First-principles data

bare Cu(111) slab, reaction Hf(NMe2)4 → Hf(NMe2)3* + NMe2* (Hf(NMe2)4 = tetrakis(dimethylamido)hafnium) at a full inhibitor layer of octylphosphonic acid (bound by OctPO3H2 → PC8H18O3* + ½ H2; 5.4 per nm²), surface cell area 1.48 nm² by r²SCAN+rVV10 (remark: not checked against measurements; a surface atom is drawn up, over an unknown barrier; from a constrained structure, not a true saddle; its electronic state is in doubt; the inhibitors move aside, over an unknown barrier) → E$_{TS}$ relative to the separated reactants 4.22 eV, surface reaction barrier starting from the adsorbed state 4.78 eV
amorphous Al$_2$O$_3$ surface with 7.2 F atoms per nm², reaction Ru(tmm)(CO)3 → Ru(tmm)(CO)2* + CO (Ru(tmm)(CO)3 = tricarbonyl(trimethylenemethane)ruthenium) at a full inhibitor layer of aniline (bound by aniline → aniline*; 0.9 per nm²), surface cell area 1.11 nm² by r²SCAN+rVV10 (remark: an unconfirmed saddle; one patch of a glass that a learned potential made; the slab has a lower form) → Ru–F distance between the reacting atoms in the transition state 2.53 angstrom, Ru–C distance between the reacting atoms in the transition state 2.79 angstrom
amorphous HfO2 with 6.7 OH per nm², reaction O-H* + Hf(OiPr)4 → O-Hf(OiPr)3* + iPrOH (Hf(OiPr)4 = tetraisopropoxohafnium) at a full inhibitor layer of bis(dimethylamino)dimethylsilane (bound by SiMe2(NMe2)2 + H* → SiC4H12N* + C2H7N; 1.7 per nm²), less one molecule per cell,, 1.19 nm² cell by rev-vdW-DF2//r²SCAN+rVV10 (remark: not checked against measurements; one patch of a glass that a learned potential made) → E$_{TS}$ relative to the separated reactants -1.17 eV, increase in TS energy caused by the inhibitor, relative to the uninhibited surface, each at its best site 0.96 eV, E(adsorbed products) − E(separated reactants) -1.73 eV, overall energy change of reaction from isolated reactants to isolated products -1.10 eV
bare Ru(0001) slab, reaction SiC4H10* + SiC4H9* + H* → Si2C4H11* + C4H9* at a full inhibitor layer of butylsilane (bound by SiH3(nBu) → SiC4H10* + H2; 6.3 per nm²), surface cell area 1.57 nm² by transition-state theory on rev-vdW-DF2//r²SCAN+rVV10 (remark: r2SCAN+rVV10 missed its lab check on layers' densities and losses; the product can fall back, so it assumes a further step that takes 1 s; the products may lie far above their lowest places; with estimated vibrations) → log10 of the net rate per site in s⁻¹ at 150 °C, ignoring competing reactions -21.6, log10 of the net rate per site in s⁻¹ at 250 °C, ignoring competing reactions -17.5, log10 of the net rate per site in s⁻¹ at 350 °C, ignoring competing reactions -14.7, log10 of the net rate per site in s⁻¹ at 450 °C, ignoring competing reactions -12.7